With GFN1-xTB (tight binding), we obtain for YGa5Al2O12 (R3) an average volume per atom of 10.5 Å³/atom.
With DFT-PBEsol, we obtain for Sr2CrGeO6 (Fm-3m) a computed energy gap of 0.00 eV.
With DFT-PBEsol, we obtain for InGa4P2Sb3 (R3m) a formation energy from the elements of -0.15 eV per atom.
Calculations on NiAl3 (R-3m) with DFT (r2SCAN) yield a unit cell dimension a of 2.814 angstrom, a c-axis length of 24.63 angstrom, a ρ of 4.120 g/cm³ and a mean nearest-neighbour distance of 2.533 angstrom. In the lab, NiAl3 (ε, Pnma) shows a density of 3.95 g/cm³.
With DFT (r2SCAN), we obtain for CdCo2SiO5 (P4/nmm) a highest spin magnetic moment among all atomic sites of 2.690 μ_B.
Calculations on Ca2ZrTiO6 (Fm-3m) with SevenNet-l3i5 (machine-learned potential) yield an average volume per atom of 13.0 Å³/atom.
Calculations on TiO2 (P42/nmc) with PBE+U yield a CBM effective mass of 0.87 m_0. As measured, TiO2 (anatase, I41/amd) has an electron mass of 1 m_e (single crystal).
Calculations on Be3VO4 (Pm-3m) with hybrid DFT (HSE06) yield a net spin moment of 0.00 μ_B/atom.